Computed values

KMnPO3F3 (P21/c) by r²SCAN+U => net magnetic moment 0.44 μB per atom
Sr₂PdPt₃Ge₄ (No. 115) by r2SCAN => shear modulus 34.1 GPa, Young's modulus 92.7 GPa, Poisson ratio 0.36, density 9.77 g/cm³, hydrostatic bulk modulus 108 GPa, universal anisotropy index 0.95
Rb₂NpF₈ (No. 139) by r2SCAN => elastic constant (C11) 19.4 GPa, elastic constant (C12) 13.8 GPa, elastic constant (C13) 16.9 GPa, elastic constant (C33) 32.0 GPa, elastic constant (C44) 7.2 GPa, elastic constant (C66) 5.3 GPa
BiPt₄Te₈ (No. 166) by r²SCAN+rVV10 => field gradient Vzz (Bi) -25.3 ×10²¹ V/m², field gradient's asymmetry (Bi) 0.00, quadrupole coupling size (Bi) 258 MHz, highest NQR line (Bi) 42.9 MHz
6H-perovskite Ba₃MgRu₂O₉ by r2SCAN => electron density of states mass 7.9 m_e, effective density of conduction states at 300 K 5.6e+20 per cm³, distance to the next conduction band of its spin 0.00 eV, hole mass 4.2 m_e, hole density of states mass 7.2 m_e, effective density of valence states at 300 K 4.8e+20 per cm³
Ca₃In₂Ge₃ (No. 63) by r2SCAN => permittivity at 633 nm (ε1) 13, permittivity at 633 nm (ε2) 25
Ni₈Bi₈SI (No. 75) by r2SCAN => mean Bader basin volume (Ni) 12.1 Å³, mean Bader basin volume (Bi) 31.3 Å³, mean Bader basin volume (S) 13.2 Å³, mean Bader basin volume (I) 53.1 Å³
La6PtSe2S3 (C2/m) by r²SCAN+rVV10 => absorption of a small sphere in water (400 to 700 nm) 24 μm²/μm³, absorption of a small sphere in water (700 to 1350 nm) 14 μm²/μm³
lanthanum yttrium sulfide (No. 62) by r²SCAN+rVV10 => nearest neighbours (Y–S) 2.68 Å, nearest neighbours (La–S) 2.87 Å
Mn₃B₄ (No. 71) by r2SCAN => permittivity at 633 nm (ε1) 1.2, permittivity at 633 nm (ε2) 20
WFe₅Ir₆ (No. 71) by r2SCAN => states at the Fermi level per eV per atom of its element (W 5d) 0.69, states at the Fermi level per eV per atom of its element (Fe 3d) 0.59, states at the Fermi level per eV per atom of its element (Ir 5d) 0.47
Rb₃BaNi₂F₉ (No. 164) by r²SCAN+U shifted to the HSE06 gap => refractive index at long wavelengths 1.50, electronic permittivity 2.26, refractive index at 589 nm 1.51, birefringence at long wavelengths 0.013, birefringence at 589 nm 0.014, Abbe number 77